DFT results

According to rev-vdW-DF2, ThCr2Si2-type SrPd<sub>2</sub>Sb<sub>2</sub> (+1.5% isotropic strain within the (001) plane) has a N(E) within ~0.2 eV of E<sub>F</sub> of 0.372 states/eV per atom.
At the DFT-PBEsol level, cubic RhAl<sub>3</sub> (Pm-3m, cubic) (ε_[111] = -2%, uniaxial) shows a N(E) within ~0.2 eV of E<sub>F</sub> of 0.313 states/eV per atom, a mean Fermi velocity ⟨v<sub>F</sub>⟩ of 6.252 10⁵ m/s, a strain energy E<sub>s</sub> of 3.173 meV/atom and a uniaxial stress σ (positive in tension) of -3.738 GPa.